the fcc Cu(111) / Os2Al3-type Os2Al3(110) junction (stack given from the bottom upwards, 12:2 matched surface cells, coherency strain up to 2.3%, azimuthal misorientation 12° between successive crystals' close-packed rows) was studied in DFT (r2SCAN) (remark: an idealized interface), where its d⊥ between lower Cu and upper Os2Al3 equals 2.22 Å, its shortest Cu-Al distance between the lower Cu and the upper Os2Al3 equals 2.42 Å and its shortest Cu-Os distance between the lower Cu and the upper Os2Al3 equals 2.45 Å. Within DFT (r2SCAN), the junction with 7 monolayers of bcc Ta(110) between two fcc Cu(111) electrodes (written from the bottom layer up, lattice-matched with 14:10:14 surface cells, strains up to 2.1%, close-packed rows misoriented by 9° at the lower interface and 9° at the upper, upper lead in the same crystal orientation as the lower) (remark: an idealized interface) is found to have an out-of-plane separation Δz between adjacent Ta and lower Cu layers of 2.32 Å and a minimum interatomic distance d_min(Cu–Ta) across the Cu(bottom)/Ta interface of 2.53 Å. Within DFT (r2SCAN), the (111)-oriented rocksalt-TaN/fcc-Rh heterointerface with N termination on the TaN side (stack given from the bottom upwards, 3:4 matched surface cells, coherency strain up to 0.1%, azimuthal misorientation 30° between successive crystals' close-packed rows) (remark: an idealized interface; a lower structure may exist) is found to have an interlayer spacing (between the lower TaN and the upper Rh) of 1.96 Å, a shortest distance from N atoms in the lower TaN to atoms of the upper Rh slab of 2.06 Å and a shortest distance from Ta atoms in the lower TaN to atoms of the upper Rh slab of 2.84 Å. Within DFT (r2SCAN), the bcc W/fcc Ir heterointerface with W(110) ∥ Ir(111) as the contact planes (stack given from the bottom upwards, 14:15 matched surface cells, coherency strain up to 1.4%, azimuthal misorientation 11° between successive crystals' close-packed rows) (remark: an idealized interface) is found to have a W–Ir interlayer distance (W below, Ir above) of 2.28 Å and a shortest W–Ir distance across the interface between the lower W and upper Ir slabs of 2.48 Å. Within DFT (r2SCAN), the junction with 7 monolayers of bcc Ta(110) between two fcc Ir(111) electrodes (layers named in order from the bottom, domain matching 6:5:6 in surface cells, strain within 0.9%, close-packed rows offset in azimuth by 19° then 19° relative to the preceding layer, one lead twinned relative to the other) (remark: an idealized interface) is found to have an out-of-plane separation Δz between adjacent Ta and lower Ir layers of 2.30 Å and a minimum interatomic distance d_min(Ir–Ta) across the Ir(bottom)/Ta interface of 2.51 Å. the N-terminated rock-salt TiN(111) / MnP-type NiSi(010) junction (stack given from the bottom upwards, 15:4 matched surface cells, coherency strain up to 3%, azimuthal misorientation 6° between successive crystals' close-packed rows) was studied in DFT (r2SCAN) (remark: an idealized interface), where its interlayer spacing (between the lower TiN and the upper NiSi) equals 1.66 Å, its distance of closest approach between N atoms of TiN and Si atoms of the NiSi on top of it equals 1.73 Å, its distance of closest approach between N atoms of TiN and Ni atoms of the NiSi on top of it equals 1.80 Å, its distance of closest approach between Ti atoms of TiN and Si atoms of the NiSi on top of it equals 2.77 Å and its distance of closest approach between Ti atoms of TiN and Ni atoms of the NiSi on top of it equals 2.69 Å. the hcp Ru(0001) / 4 atomic planes of hcp Re(0001) / hcp Ru(0001) junction (listed from the bottom up, strained by up to 1.3%, close-packed rows parallel) was studied in DFT (r2SCAN) (remark: an idealized interface), where its interlayer spacing at the Re/top Ru interface equals 2.13 Å and its separation of the closest Re–Ru atom pair across the boundary between the Re and the upper Ru equals 2.65 Å. the CsCl-type RuAl(110) / one sheet of h-BN / CsCl-type RuAl(110) junction (listed bottom to top, matched 5:12:5 in surface cells, largest strain 1.4%, twist angles 5° then 5° between close-packed rows of neighbouring layers, using the sheet's zigzag rows) was studied in r2SCAN+rVV10 (remark: an idealized interface; a layer is distorted or partly rebuilt), where its interlayer spacing (between the h-BN and the upper RuAl) equals 2.82 Å, its shortest B-Al distance (between the h-BN and the upper RuAl) equals 2.60 Å, its shortest B-Ru distance (between the h-BN and the upper RuAl) equals 2.55 Å, its shortest N-Al distance (between the h-BN and the upper RuAl) equals 2.33 Å and its shortest N-Ru distance (between the h-BN and the upper RuAl) equals 2.19 Å.